DFT (r2SCAN) gives Sn3Au3K (Pmmn) a density of 9.62 g/cm³, a decomposition energy (negative if stable) of -9 meV/atom, an E_coh of 3.26 eV atom⁻¹ and a DOS(EF) of 0.35 per eV per atom. RPBE predicts that the (112) surface of Pd5AlP (P4/mmm) has a RPBE ΔE_ads(*C) of 3.17 eV, an adsorption energy of CH3 calculated with the RPBE functional of 0.98 eV and a RPBE adsorption energy difference ΔE_C − ΔE_CH3 of 2.19 eV.